First-principles data

Formula; Case; Theory; Remark; Infrared intensity (per cell, field normal to the surface) [km/mol]
Si(110) slab with H atoms on the remaining surface sites; band of the Si-H stretch of SiH bonded to three Si (3 modes per cell) at the reacting site after the step BH3(g) → BH2* + H* (at two bonded surface atoms (bare Si and bare Si)), in-plane cell area of 1.3 nm²; rev-vdW-DF2; "not checked against measurements; the product may have lower forms"; 17